Formula  Space group  Case  Functional  Remark  Surface energy [J/m²]
FeB-type titanium monosilicide  Pnma, #62  (100) facet, 9.8 Å film  r2SCAN  doubtful: it includes the strain energy of another functional's geometry  2.44
rocksalt lanthanum monoselenide  -  (001) facet, 12.2 Å film  MACE-MPA-0 (machine-learned potential)  -  0.46
orthorhombic BaCl2  Pnma  (010) surface, 4.7 Å film  PET-OMAD-S (machine-learned potential)  -  0.18
rhombohedral CdCrSe₂  R3m, #160  (112̄0) facet, 4.2 Å film  PET-OMat-S (machine-learned potential)  -  0.24